Simulation summary

crystal, symmetry, method, result
rhombohedral Sc2Cs3Cl9, "R-3c, #167", DFT (r2SCAN), high-frequency dielectric constant 2.95
RbAu5, P6/mmm, DFT (r2SCAN), solar absorptance of a flat surface 42 %; −ε′/ε″ (633 nm) 0.00; R(633 nm) 47 %; daylight transmittance at a film thickness of 10 nm 36 %; absolute reflectance anisotropy between polarizations at 633 nm 46 points; intermediate principal plasma energy normalized to the largest 0.74